Computed values

| compound | space group | method | result |
|---|---|---|---|
| tetragonal BiCu2Y2 | P4/mbm | r2SCAN meta-GGA | principal component of the electric field gradient at the yttrium site -8.57 ×10²¹ V/m²; asymmetry parameter of the electric field gradient at Y 0.21; principal component of the electric field gradient at the copper site 2.94 ×10²¹ V/m²; asymmetry parameter of the electric field gradient at Cu 0.38; modulus of the copper nuclear quadrupole coupling e²Qq/h 15.6 MHz; highest ν_NQR(Cu) 8.00 MHz |
| trigonal Bi2AuAgSr2 | P3m1 | r2SCAN+rVV10 | principal component of the electric field gradient at the silver site 13.7 ×10²¹ V/m²; asymmetry parameter of the electric field gradient at Ag 0.00 |